Computed values

gallium zinc oxide (amorphous, 5 Ga per 1 Zn), Ga atom (with a share of the trapped electrons; neighbours O at 1.86, 1.90 and 1.94 Å; nearest metal Ga at 2.46 Å; 1.56 Å from the defect) at an O vacancy (charge 0; the missing O was bonded to 3 Ga and 1 Zn; nearest metals Ga at 1.6 Å, Ga at 1.8 Å, Ga at 2.1 Å, Zn at 2.7 Å and Ga at 3.5 Å) / LAK ΔSCF on r²SCAN geometries (remark: not checked against measurements; a learned potential made the glass) / Ga 2p core-level shift (CLS) from the mean Ga binding energy in the pristine film: -0.44 eV
SiO2 on the polar faces of GaN, Ga atom (bonded to 3 N at 1.92 to 1.94 Å and 1 O at 2.01 Å; bonded to the added O; 0.8 Å into the GaN from the interface at the Ga face (0001) of GaN) at a Ga dangling bond (backed by three N) with added OH (charge 0; 0.4 Å into the amorphous SiO2 from the interface at the Ga face (0001) of GaN) in a stack / PBEsol ΔSCF on HSE06 geometries (remark: atoms' shifts narrowly missed their lab check; one small model of the interface) / Ga 2p BE shift (reference: mean line position inside defect-free GaN): 0.43 eV / gallium 2p chemical shift excluding final-state screening, referred to the average photoemission line inside the GaN without the defect: 0.18 eV / final-state contribution to the Ga 2p binding-energy shift relative to the mean line inside defect-free GaN: 0.25 eV
epitaxial Al$_{0.25}$Ga$_{0.75}$N constrained to the in-plane lattice of its GaN(0001) substrate, Ga atom (bonded to 3 N at 1.94 Å; 2.0 Å from the defect's centre; 3.5 Å into the Al0.25Ga0.75N from the interface at the N face (000-1) of GaN) at an N vacancy (charge +1; 4.1 Å into the Al0.25Ga0.75N from the interface at the N face (000-1) of GaN) in a stack / PBEsol ΔSCF on HSE06 geometries (remark: atoms' shifts narrowly missed their lab check; one small model of the interface; the alloy is an ordered stand-in) / defect-induced shift in the Ga 2p binding energy of the same atom: 0.47 eV / Ga 2p core-level shift in the initial-state approximation, with respect to the same atom in the absence of the defect: 0.88 eV / screening part of the defect-induced Ga 2p core-level shift (same atom, with vs. without the defect): -0.41 eV
amorphous In-Ga-Zn-O (In:Ga:Zn = 1:2:1), Ga atom (with a share of the trapped electrons; neighbours O at 1.90, 1.98 and 2.07 Å; nearest metal Zn at 2.58 Å; 1.57 Å from the defect) at an O vacancy holding one H (charge -1; as H on metal; the missing O was bonded to 1 In, 1 Ga and 1 Zn; nearest metals Ga at 1.6 Å, Zn at 1.7 Å, In at 2.5 Å, Zn at 3.2 Å and Ga at 3.2 Å) / LAK ΔSCF on r²SCAN geometries (remark: not checked against measurements; a learned potential made the glass; metals trap two of the electrons, and in HSE06 such forms are almost never as stable as charge +1; without the cell's charged background, about 0.2 eV higher per unit of positive charge) / Ga 2p core-level shift (CLS) from the mean Ga binding energy in the pristine film: -0.51 eV
amorphous In-Ga-Zn-O (In:Ga:Zn = 1:4:1), Ga atom (with a share of the trapped electrons; neighbours O at 1.89, 1.95 and 1.95 Å; nearest metal Ga at 2.59 Å; 1.56 Å from the defect) at an O vacancy (charge 0; the missing O was bonded to 2 Ga and 1 Zn; nearest metals Ga at 1.5 Å, Ga at 1.6 Å, Zn at 2.2 Å, Zn at 3.6 Å and Zn at 3.6 Å) / LAK ΔSCF on r²SCAN geometries (remark: not checked against measurements; a learned potential made the glass) / Ga 2p core-level shift (CLS) from the mean Ga binding energy in the pristine film: -0.05 eV
indium gallium oxide (amorphous, 2 In per 1 Ga), Ga atom (with a share of the trapped electrons; neighbours O at 1.83, 1.88 and 1.90 Å; nearest metal In at 2.95 Å; 2.68 Å from the defect) at an O vacancy holding one H (charge -1; as H on metal; the missing O was bonded to 4 In; nearest metals In at 2.1 Å, In at 2.2 Å, In at 2.3 Å, In at 2.4 Å and Ga at 2.7 Å) / r²SCAN ΔSCF (remark: not checked against measurements; a learned potential made the glass; it may ionize in a larger cell; metals trap two of the electrons, and in HSE06 such forms are almost never as stable as charge +1; without the cell's charged background, about 0.2 eV higher per unit of positive charge) / Ga 2p core-level shift (CLS) from the mean Ga binding energy in the pristine film: -0.91 eV
gallium zinc oxide (amorphous, 1 Ga per 2 Zn), metal with a share of the trapped electrons at interstitial H (charge -1; with two electrons trapped on metals) / LAK ΔSCF on r²SCAN geometries (remark: not checked against measurements; a learned potential made the glass; without the cell's charged background, about 0.2 eV higher per unit of positive charge; some sites may ionize in a larger cell; some sites aren't minima in HSE06; most sites include a lasting rearrangement of the glass; most sites are probably less stable than at charge +1) / average Ga 2p binding energy shift for 18 sites occupied by Ga, with respect to the Ga average in the defect-free film: -0.70 eV / Ga 2p CLS (min. of 18 Ga sites, site BE minus average Ga BE in the defect-free film): -1.29 eV / Ga 2p binding energy minus its mean over Ga atoms in the defect-free film, highest of 18 sites where the atom in question is Ga: 0.09 eV
amorphous In-Ga-Zn oxide (In:Ga:Zn = 3:2:1), Ga atom (with a share of the trapped electrons; neighbours O at 1.92, 1.94 and 1.96 Å; nearest metal In at 2.70 Å; 2.84 Å from the defect) at an O vacancy holding one H (charge -1; as H on metal; the missing O was bonded to 1 In and 2 Ga; nearest metals Ga at 1.8 Å, In at 2.4 Å, Ga at 2.8 Å, In at 3.4 Å and Ga at 3.5 Å) / HSE06 ΔSCF on r²SCAN geometries (remark: not checked against measurements; a learned potential made the glass; it may ionize in a larger cell; metals trap two of the electrons, and in HSE06 such forms are almost never as stable as charge +1; without the cell's charged background, about 0.2 eV higher per unit of positive charge) / Ga 2p core-level shift (CLS) from the mean Ga binding energy in the pristine film: -0.98 eV
a-HfO$_2$ on a-InGaZn$_4$O$_7$, Ga atom (bonded to 3 O at 1.85 to 1.88 Å and 1 N at 1.96 Å; bonded to the added N; 0.3 Å into the amorphous InGaZn4O7 from the interface) at an O vacancy with added N (charge +2; spin moment 1 μB; 0.6 Å into the amorphous HfO2 from the interface) in a stack / r²SCAN ΔSCF on HSE06 geometries (remark: atoms' shifts narrowly missed their lab check; one small model of the interface; the mean of any spin-split line; includes a wider rearrangement of the stack) / ΔE$_B$(Ga 2p) referenced to the average line position inside the a-InGaZn$_4$O$_7$ layer without the defect: 0.04 eV
baddeleyite (zirconium(IV) oxide), Ga–vacancy complex ($\mathrm{Ga_{Zr}}$–$\mathrm{V_{O}}$), charge -3, on the O site with 3 Zr at 2.05 to 2.16 Å, atom: Ga with 2 O at 1.89 to 2.46 Å and 1 Zr at 2.75 Å, part of the defect / HSE06 ΔSCF on r²SCAN geometries (remark: such values missed their lab check, which had only other elements) / Ga 2p BE shift referenced to the gallium-on-zirconium defect with charge -1: -1.52 eV
indium gallium oxide (amorphous, 1 In per 5 Ga), Ga atom (neighbours O at 1.81, 1.83, 1.88 and 2.07 Å; nearest metal Ga at 2.84 Å; 2.88 Å from the defect) at an O vacancy (charge +2; the missing O was bonded to 1 In and 2 Ga; nearest metals In at 2.3 Å, Ga at 2.5 Å, Ga at 2.9 Å, Ga at 3.1 Å and Ga at 3.3 Å) / r²SCAN ΔSCF (remark: not checked against measurements; a learned potential made the glass; includes a lasting rearrangement of the glass; without the cell's charged background, about 0.2 eV higher per unit of positive charge) / Ga 2p core-level shift (CLS) from the mean Ga binding energy in the pristine film: 0.89 eV
gallium zinc oxide (amorphous, 1 Ga per 1 Zn), Ga atom (neighbours O at 1.81, 1.82, 1.83 and 1.88 Å; nearest metal Zn at 3.12 Å; 2.46 Å from the defect) at interstitial H (charge +1; as a hydroxyl; nearest metals Zn at 2.5 Å, Ga at 2.5 Å, Ga at 2.5 Å, Ga at 2.6 Å and Zn at 2.8 Å) / r²SCAN ΔSCF (remark: not checked against measurements; a learned potential made the glass; includes a lasting rearrangement of the glass; without the cell's charged background, about 0.2 eV higher per unit of positive charge) / Ga 2p core-level shift (CLS) from the mean Ga binding energy in the pristine film: 0.30 eV